Simulation summary

- rhodium gallium arsenide Rh5Ga2As (Pbam, #55), +1.5% biaxial strain parallel to (100): MACE-MPA-0 (machine-learned potential) E(ε) − E(0) 4.992 meV atom⁻¹, mean in-plane stress σ∥ (positive = tensile) 3.643 GPa
- NaGaF4 (I-4m2): HSE06@PBE theoretical min. direct gap 6.893 eV
- potassium sodium gallium telluride KNaGa2Te4 (I422, #97): WC theoretical band-gap energy 0.33 eV
- WSeTe (P63mc, #186), -1.5% biaxial strain parallel to (0001): GW (G0W0@PBE) theoretical band-gap energy 1.03 eV
- titanium monoantimonide (Fm-3m, #225): PBEsol electronic DOS in a window of about ±0.2 eV centered on the Fermi energy 1.014 states/eV per atom, mean Fermi velocity ⟨vF⟩ 3.586 10⁵ m/s, energy per atom referenced to the P63/mmc structure 161.2 meV atom⁻¹
- barium lead titanium oxide Ba2PbTi3O9 (P-3m1, #164): MACE-MPA-0+D3(BJ) (machine-learned potential) (remark: without LO-TO splitting) ω_max(Γ) 740 1/cm
- BaSrCuO3 (Imm2): SevenNet-0+D3(BJ) (machine-learned potential) bulk modulus 94 GPa
- Sr-Ru-Fe-Sn compound SrRu2FeSn6 (Cmcm, #63): PBE maximum local spin moment 1.480 μ_B
- iridium platinum nickel silicide IrPt2NiSi4 (Pm, #6): PET-OMat-S (machine-learned potential) average volume per atom 14.4 A^3/atom
- barium calcium titanium oxide BaCaTi2O6 (Pm, #6): PBE0+D3(BJ) theoretical band-gap energy 4.42 eV
- rhodium cobalt silicide RhCo3Si4 (R3, #146), +2.4% biaxial strain parallel to (0001): PBE lattice parameter along the a axis 6.522 Å, c-axis length 7.724 Å, volumetric mass density 6.864 g cm⁻³, mean nearest-neighbour (NN) spacing 2.342 Å, shortest Rh–X distance (X in the first shell) 2.390 Å, maximum distance from Rh to its first-shell neighbors 2.830 Å
- Hf-Zr compound HfZr (P-6m2, #187), +3% biaxial (0001) strain at constant perpendicular cell length: PET-MAD-S 1.6 (machine-learned potential) lowest q = 0 optical phonon frequency ν_opt (minus sign if imaginary) 95.68 1/cm
- rubidium copper titanium nitride RbCuTiN2 (P-4m2, #115), +1.5% [001] uniaxial strain, lateral dimensions fixed: PBEsol mean nearest-neighbour (NN) spacing 2.196 Å, shortest Cu–X distance (X in the first shell) 2.013 Å, maximum distance from Cu to its first-shell neighbors 2.013 Å
- iron nickel silicide FeNiSi4 (P4/mmm, #123): PBEsol (remark: without LO-TO splitting) ω_max(Γ) 402 1/cm
- AgFeC2O6 (R-3), -1% uniaxial strain along [0001]: PET-OMat-S (machine-learned potential) (remark: not the ground state) lowest q = 0 optical phonon frequency ν_opt (minus sign if imaginary) 96.78 1/cm
- Mg4S2SeTe (P3m1): PET-OMat-S (machine-learned potential) elastic stiffness constant C44 13.81 GPa, νH 0.350, polycrystalline longitudinal sound velocity 4.747 km s⁻¹, transverse elastic wave velocity in the polycrystal 2.280 km s⁻¹, Debye temperature derived from elastic moduli 255.6 K
- magnesium cadmium zinc oxide MgCdZnO3 (P-3m1, #164), +2% biaxial strain parallel to (11-20): HSE06 theoretical band-gap energy 2.37 eV
- CdPtCl6 (R-3m): PBE+D3(BJ) average volume per atom 29.2 A^3/atom
- titanium gallium antimonide Ti6GaSb (P-6m2, #187), at 5 GPa: r²SCAN lattice parameter along the a axis 5.712 Å, c-axis length 4.634 Å, volumetric mass density 6.070 g cm⁻³, mean nearest-neighbour (NN) spacing 2.836 Å, shortest Sb–X distance (X in the first shell) 2.848 Å, maximum distance from Sb to its first-shell neighbors 2.856 Å
- lithium scandium sulfide LiScS2 (P3m1, #156), +2% biaxial (0001) strain at constant perpendicular cell length: vdW-DF theoretical band-gap energy 0.89 eV
- Al2InNAs2 (Imm2, #44): PET-OMat-S (machine-learned potential) average volume per atom 20.2 A^3/atom
- MnFePd6 (P4/mmm), on the lattice of MnFeNi6: PBE magnetic moment 1.00 μB per atom
- In2GeSiO7 (Cm, #8), -2.4% biaxial strain parallel to (010): PBE0@PBE theoretical min. direct gap 4.847 eV
- manganese cobalt boride MnCoB2 (P21/m, #11): MACE-MPA-0 (machine-learned potential) (remark: not the ground state) ΔEf -0.43 eV atom⁻¹